{"formula": "TaTiN2", "sg": "P3m1, no. 156", "xc": "SevenNet-l3i5 (machine-learned potential)", "formation energy [eV/atom]": -1.1}
{"formula": "TiSiO4", "sg": "Cmmm", "xc": "SevenNet-l3i5+D3(BJ) (machine-learned potential)", "shear modulus (Hill average) [GPa]": 136.2, "Young's modulus (Hill average) [GPa]": 342.3, "Poisson's ratio (Hill average)": 0.256, "longitudinal speed of sound in a polycrystal [km/s]": 9.913, "transverse speed of sound in a polycrystal [km/s]": 5.676, "elastic Debye temperature [K]": 897.3}